Simulation summary

r2SCAN+rVV10 on r2SCAN geometries gives an Mo atom inserted into amorphous Y2O3 (E_F = (E_VBM + E_CBM)/2) (remark: not checked against measurements; a learned potential made the glass) a preferred charge state of 3 e.
LAK on r2SCAN geometries gives an In atom (bonded to 6 O; 3.64 Å from the defect) at interstitial H (charge -1; as H on metal; nearest metals Ga at 1.7 Å, In at 2.1 Å, In at 2.1 Å, In at 2.9 Å and Ga at 3.2 Å) in amorphous 3:2:1 indium-gallium-zinc oxide (remark: such values missed their lab check, which had only other elements; a learned potential made the glass; usually not the lowest form at this charge) a ¹¹⁵In C_Q of -214 MHz.
rev-vdW-DF2 gives an ordered monolayer of the phosphonic acid C11H26NO3P (R-PO(OH)2 → RPO3H* + ½ H2, R = 11-aminoundecyl) on Pt(111) (clean surface) (molecules packed at 4.28 per nm², 2 to a cell) (remark: not checked against measurements) an energy of reaction per attached molecule starting from the unfunctionalised substrate and the gas (negative if downhill) of -1.73 eV, a ΔE_rxn per unit area (vs uncoated surface + gas, negative if exothermic) of -7.4 eV/nm² and a work function of the bare surface of 5.99 eV.
LAK on r2SCAN geometries predicts that Y-doped GaSb (F-43m, 5.5×10²⁰ cm⁻³, 3.12% of Ga sites substituted) (neutral dopant array, unrelaxed cell (undoped r2SCAN+rVV10 lattice), site symmetry 3m, SOC off) (remark: not checked against measurements; another form is close in energy, and other methods may prefer it) has a ΔE_C on doping, lowest sublevel of the split edge of 0.034 eV, a spectral weight (split conduction band edge, lowest level) of 78 %, a dopant-induced shift of the second-lowest CBM sublevel of 0.531 eV and a spectral weight carried by the second-lowest level arising from the conduction-band-edge splitting of 9 %.
r2SCAN+rVV10 predicts that the reaction SiH3CH3(g) + H* → SiH2CH3* + H2(g) (exchange with a surface group; the two bonds swap partners) at a surface Ge atom on hydrogen-terminated Ge(110) surface (lateral cell area of 1.36 nm²) (remark: not checked against measurements) has an energy barrier measured from the adsorbed state of 2.22 eV, an energy of the transition state above the separated reactants of 2.03 eV, a reverse barrier height with respect to the products in their adsorbed state of 2.34 eV and an overall energy barrier including desorption (largest rise from any state to a later one) of 2.22 eV.
LAK on r2SCAN geometries gives a Ga atom (bonded to 4 O; 3.66 Å from the defect) (the lower in coupling of 2 such) at an O vacancy with one H 4.3 Å away (charge +1; as H on metal; the missing O was bonded to 3 Ga and 1 Zn; the metals nearest to the vacant site are Ga at 2.1 Å, Zn at 2.2 Å, Ga at 2.4 Å, Ga at 2.5 Å and Ga at 3.1 Å) in amorphous InGaZnO4 with a low mass density of 5.53 g cm⁻³ (remark: such values missed their lab check; a learned potential made the glass; the structure isn't a minimum in HSE06) a C_Q(⁷¹Ga) of -27.2 MHz.
optB88-vdW//rev-vdW-DF2 predicts that the elementary step N2H4(ad) → NH2NH(ad) + H(ad) on acac-modified Rh(211) (ligand density 1.7 nm⁻²) (1.78 nm² cell, acac: acetylacetonate) (remark: not checked against measurements) has a reaction energy with each species adsorbed separately of -0.11 eV.
HSE06 predicts that the Mo interstitial in luzonite Ga0.75Al0.25As [P-43m] (ordered alloy) (remark: a lower state may be missing; this method missed its lab check on levels) has a photoluminescence linewidth at 300 K for recombination of a valence-band hole with the defect in charge state 0 of 0.22 eV.
r2SCAN on HSE06 geometries gives the vacancy–Si complex (v_{Ga}–Si_{Ga}) in zinc-blende AsGa (charge -1, spin 1/2, about C1 symmetry, nucleus: As with 3 Ga at 2.42 to 2.46 Å, 3.6 Å from the atom with the most spin) (remark: the isotropic part lacks core polarization; in a test radical the isotropic part was over 25% off the all-electron value) a ⁷⁵As isotropic hfcc of 210 MHz and an axial component T of the As-75 hyperfine tensor (A∥ = a_iso + 2T) of 33.7 MHz.
HSE06 gives an O vacancy with added H and OH near the interface of SiO2 on Si(001) (model 3) (depth in Si = 0.3 Å, relative to interface 1) (remark: one site in one model) a total spin magnetisation in charge state 0 of 0.00 Bohr magnetons.
optB88-vdW//rev-vdW-DF2 gives cleavage of hydrogen from surface-bound CH3CCHCCH2, with CH3CCHCCH and H both staying adsorbed, on Ni2Al3(10-11) terminated by aluminum (remark: not checked against measurements) a reaction energy with each species adsorbed separately of -0.10 eV.
RPBE//rev-vdW-DF2 predicts that the reaction CH3OH* → CH3* + OH* on Ir(111) precovered with 2.5 Me-amd per nm² (1.61 nm² cell, Me-amd: N,N'-dimethylacetamidinate) (remark: a lower path, on which other bonds change too, may exist; it binds differently on the clean surface; the clean surface's cell may differ in width) has a ΔE_TS relative to the clean surface (gas-phase reference for both) of 0.06 eV.
optB86b-vdW predicts that a bilayer of HfSSe (S-Hf-Se from the bottom) in AbC CaB stacking (sites labeled bottom to top, uppercase for anions and lowercase for cations) (remark: not checked against measurements) has a Δφ (electrostatic potential in vacuum, above minus below) of -45.2 mV.
r2SCAN ΔSCF on r2SCAN+rVV10 geometries gives a surface Hf atom (bonded to 5 O, and to F of the adsorbate; 0.8 Å below the adsorbate-free surface's top heavy atom) beside intact adsorbed XeF2 on clean (001)-oriented monoclinic HfO2 surface (adsorbed at a surface density of 0.95 × 10¹⁴ per cm²) (remark: its lab check passed, but had no case like this; the surface is metastable, as it has a lower form; at best metastable, as a reacted form is lower; less sure for a transition metal in a compound) a Hf 4f7/2 relative binding energy (substrate line set to zero) of 0.16 eV, an initial-state component of the Hf 4f7/2 binding energy shift with respect to the substrate line of 0.02 eV and a relaxation contribution to the Hf 4f7/2 chemical shift with respect to the substrate peak of 0.14 eV.
r2SCAN + Landauer transport predicts that the Σ3 (112)[1-10] symmetric tilt grain boundary in L1₂ Al3Sc with W at the Al site (boundary loaded with 1.22 solute atoms per nm²) (remark: this method missed its lab check on pure metals' clean boundaries; may not be converged) has a change in specific resistance relative to the clean grain boundary of 0.020 fΩ m², an areal resistance of 1.79 fΩ m², an average reflection probability R of 50.2 % and a ballistic Landauer conductance per unit area of 0.2797 ×10¹⁵ S/m².
HSE06 on r2SCAN+rVV10 geometries gives a free-standing (110) film of 2 cation layers cut from tetragonal (P42/nmc) Hf0.5Zr0.5O2 (indexed on a 3.6 × 3.6 × 5.2 Å cell, Hf and Zr in alternate planes, in-plane lattice relaxed, with areas as cut, bare) (remark: not checked against measurements; the film left that phase as it relaxed, and what it became depends on the search; the k-mesh can miss a band edge) an IP (average of both sides) of 9.44 eV, an electron affinity χ (two-surface average) of 2.97 eV and a calculated bandgap energy (counting any surface states) of 6.5 eV.